We ran DD-PBE0 on a-InGaZnO4 (cooled at 270 K/ps) with interstitial O (site-averaged value) (remark: a learned potential made the glass; not checked against measurements; it may sooner change its charge at some sites; a lower hop is often missed) and found that its lowest single-hop barrier (charge -2, the spare oxide ion moves on) is 0.80 eV.

When a single H trapped at an O vacancy in amorphous In–Sc–O with an In:Sc cation ratio of 5:1 (site-averaged value) is calculated with HSE06 hybrid DFT (remark: a learned potential made the glass; not checked against measurements; in r2SCAN it would probably ionise first at some sites), the lowest elementary-step barrier for H leaving a metal to become a hydroxyl, charge +1 is 1.48 eV.

When an O vacancy in amorphous Sn-Zn oxide (Sn:Zn = 1:2) (mean over 6 sites with 1 Sn + 2 Zn around the O site) is calculated with HSE06 hybrid DFT (remark: a learned potential made the glass; not checked against measurements), the lowest single-step vacancy migration energy, charge state +2 is 0.64 eV.

We ran DD-PBE0 on oxygen vacancy in amorphous In–Sn–Zn–O (In:Sn:Zn = 4:1:1) (site-averaged value) (remark: a learned potential made the glass; not checked against measurements; only 5 of 24 sites gave a value; in r2SCAN it would probably ionise first at most sites; a larger cell would probably lower r2SCAN's barrier at most sites) and found that its lowest single-step vacancy migration energy, charge state 0 is 1.86 eV.

We ran HISS on an interstitial H2 molecule in amorphous In-Ga-Zn oxide (In:Ga:Zn = 2:2:1) (mean over sites beside voids) (remark: a learned potential made the glass; not checked against measurements) and found that its minimum energy barrier for one H2 hop to another site at charge 0 is 0.63 eV.

We ran HISS on a-Ga2O3 with interstitial Cl (site-averaged value) (remark: a learned potential made the glass; not checked against measurements; a lower hop is often missed; one hop doesn't show how mobile it is) and found that its minimum Ea for a single Cl hop (q = -1) is 1.96 eV.

We ran HISS on O_i defect in amorphous In-Ga-Zn oxide, cation ratio In:Ga:Zn = 2:1:3 (site-averaged value) (remark: a learned potential made the glass; not checked against measurements; it may sooner change its charge at some sites; a lower hop is often missed; the sites that gave a value needn't be typical) and found that its lowest single-hop barrier (charge -2, the spare oxide ion moves on) is 1.04 eV.